DD-PBE0 predicts that oxygen-site bromine in monoclinic La2C2N4O (space group C2/c) (1/6 substitution) has a calculated widest gap near the Fermi level of 2.423 eV, a calculated gap between filled and empty levels of 2.060 eV, a net spin moment of the cell of 1 μB and a largest spin moment on one atom of 0.095 μB.
vdW-DF-C09 gives monoclinic ordered In0.25Al0.75N (space group P21) a calculated widest gap near the Fermi level of 2.681 eV and a calculated gap between filled and empty levels of 2.681 eV.
SG4 predicts that vanadium-site tantalum in orthorhombic magnesium orthovanadate (space group Cmce) (1/4 substitution) has a calculated widest gap near the Fermi level of 3.369 eV and a calculated gap between filled and empty levels of 3.369 eV. As measured, undoped Mg3V2O8 (Cmce) has an optical gap of 3.85 eV (fundamental absorption boundary, optical absorption).
r2SCAN+rVV10 gives silicon-site tungsten (site 1 of 2) in 4H-silicon carbide (space group P63mc) (1/16 substitution) a calculated widest gap near the Fermi level of 1.360 eV and a calculated gap between filled and empty levels of 0.267 eV. In experiments on undoped SiC (4H, P63mc), the band gap is 3.27 eV.